Simulation summary

orthorhombic Sb₂Se₃, Hᵢ defect
functional: HSE06
nearest-neighbour H–Se distance, charge state +1: 1.48 angstrom
nearest-neighbour H–Sb distance, charge state -1: 1.74 angstrom